Simulation summary

Within HSE06-D3(BJ)//r²SCAN+rVV10 with a ωB97M-V cluster correction, the reaction O-Mg(C5H5)* + H2 → O-MgH* + CpH (co-reactant's ligand exchange; following O-H* + MgCp2 → O-Mg(C5H5)* + CpH; the grafted Mg is bonded to one O and one OH of the surface) on low-cristobalite SiO<sub>2</sub>(101) carrying 4.9 single (Q³) SiOH groups per 100 Å² (1.63 nm² supercell) (remark: not checked against measurements) is found to have an adsorption energy prior to reaction (negative values indicate binding) of -0.07 eV, a net energy change from isolated reactants to isolated products of 1.22 eV, an energy of the adsorbed products relative to the separated reactants, prior to desorption of 0.54 eV and a gaseous product desorption energy of 0.68 eV.
Within HSE06-D3(BJ)//r²SCAN+rVV10 with a ωB97M-V cluster correction, the reaction H2O(g) → OH* + H* (dissociative adsorption) at the two atoms of one dimer (bare Ge and bare Ge) on otherwise Cl-terminated Ge(001)-(2×1) (2.56 nm² surface cell) (remark: not checked against measurements) is found to have an adsorption energy prior to reaction, negative for binding of -1.19 eV and a reaction energy ΔE, separated reactants → product of -1.40 eV.